Calculated properties

| formula | symmetry | system | theory | net magnetic moment μ [μB/atom] |
|---|---|---|---|---|
| SrMoF6 (strontium molybdenum fluoride) | Fm-3m | (001) slab, d_slab = 13.0 Å | r²SCAN | 0.2 |
| OsAlO4 (osmium aluminum oxide) | P21/c | - | SCAN+rVV10 | 0.2 |
| Ti6Bi2N (titanium bismuth nitride) | - | (0001) film, approximately 14 Å thick, indexed in the ordered unit cell, with As on the outermost Bi sites | r²SCAN | 0.4 |
| SrMn2C2 (strontium manganese carbide) | I4/mmm | - | r²SCAN | 0.8 |